{"formula": "Cd2 In2 Pd3", "sg": "#166", "xc": "r²SCAN", "In 5p orbital occupancy per atom": 2.3, "mean energy of the filled indium 5p states measured from the Fermi level [eV]": -3.36}
{"formula": "Al2WO6", "sg": "P-31m", "xc": "r²SCAN", "Al 3p orbital occupancy per atom": 0.6, "centre of gravity of the occupied Al 3p states with respect to the top of the valence band [eV]": -4.44, "W 5d orbital occupancy per atom": 3.0, "centre of gravity of the occupied W 5d states with respect to the top of the valence band [eV]": -4.71, "O 2p orbital occupancy per atom": 5.0, "centre of gravity of the occupied O 2p states with respect to the top of the valence band [eV]": -3.02}
{"formula": "Ag1 La3 Pt1", "sg": "#2", "xc": "r²SCAN", "Ag 4d orbital occupancy per atom": 9.7, "mean energy of the filled silver 4d states measured from the Fermi level [eV]": -4.93}
{"formula": "LaMnGa3", "sg": "I-4m2", "xc": "r²SCAN", "La 5d orbital occupancy per atom": 2.2, "mean energy of the filled lanthanum 5d states measured from the Fermi level [eV]": -2.30, "La 4f orbital occupancy per atom": 0.2, "mean energy of the filled lanthanum 4f states measured from the Fermi level [eV]": -1.59, "Mn 3d orbital occupancy per atom": 5.5, "mean energy of the filled manganese 3d states measured from the Fermi level [eV]": -3.21}
{"formula": "O3 Pd1 Rh1", "sg": "#65", "xc": "r²SCAN", "Pd 4d orbital occupancy per atom": 8.4, "mean energy of the filled palladium 4d states measured from the Fermi level [eV]": -2.70, "Rh 4d orbital occupancy per atom": 7.1, "mean energy of the filled rhodium 4d states measured from the Fermi level [eV]": -3.03, "O 2p orbital occupancy per atom": 4.8, "mean energy of the filled oxygen 2p states measured from the Fermi level [eV]": -4.74}
{"formula": "Rh2 Sc2 Zn15", "sg": "#166", "xc": "r²SCAN", "Sc 3d orbital occupancy per atom": 2.1, "mean energy of the filled scandium 3d states measured from the Fermi level [eV]": -1.85, "Rh 4d orbital occupancy per atom": 8.7, "mean energy of the filled rhodium 4d states measured from the Fermi level [eV]": -2.41, "Zn 3d orbital occupancy per atom": 10, "mean energy of the filled zinc 3d states measured from the Fermi level [eV]": -7.80}
{"formula": "Tb5Tl3", "sg": "P63/mcm", "xc": "r²SCAN", "Tb 5d orbital occupancy per atom": 1.9, "mean energy of the filled terbium 5d states measured from the Fermi level [eV]": -1.27, "Tl 6s orbital occupancy per atom": 1.3, "mean energy of the filled thallium 6s states measured from the Fermi level [eV]": -6.66, "Tl 6p orbital occupancy per atom": 2.5, "mean energy of the filled thallium 6p states measured from the Fermi level [eV]": -1.29}
{"formula": "Ba3Lu2O5Te", "sg": "P4/mmm", "xc": "r²SCAN", "O 2p orbital occupancy per atom": 5.1, "centre of gravity of the occupied O 2p states with respect to the top of the valence band [eV]": -2.73, "Te 5s orbital occupancy per atom": 1.8, "centre of gravity of the occupied Te 5s states with respect to the top of the valence band [eV]": -9.42, "Te 5p orbital occupancy per atom": 5.2, "centre of gravity of the occupied Te 5p states with respect to the top of the valence band [eV]": -1.08}